## L12 Ni₃Ge
PBEsol results
formation energy: -0.34 eV per atom
experimental value: formation enthalpy -117 kJ/mol

## PdV₂O₆ (palladium vanadium oxide) [No. 2]
r²SCAN+U results
density: 4.07 g/cm³
energy above competing phases: 9 meV/atom